Computed values

Crystal, Space group, Case, Method, Remark, Zr-91 spin-dipolar hyperfine constant A_dip (A∥ = A_iso + 2A_dip) [MHz]
monoclinic ZrO2, P21/c, "oxygen–zirconium divacancy (V_O–V_Zr), charge -1, spin 1/2, on the O site with 3 Zr at a mean 2.09 Å, about C1 symmetry, nucleus: Zr with 7 O at 2.02 to 2.29 Å, 2.15 Å from the atom with the most spin", DD-PBE0 on HSE06 geometries, this charge is never the stable one; the isotropic part lacks core polarization, 0.78
ordered Hf0.5Zr0.5O2, Pc, "substitutional Fe on the Hf site, polar orthorhombic phase, Hf and Zr in alternate (001) planes, charge -1, spin 5/2, about C1 symmetry, nucleus: Zr with 7 O at 2.02 to 2.29 Å, 3.59 Å from the atom with the most spin", r²SCAN on HSE06 geometries, hardly checked against measurements for such a metal; the isotropic part lacks core polarization; in a test radical the isotropic part was over 25% off the all-electron value, -0.33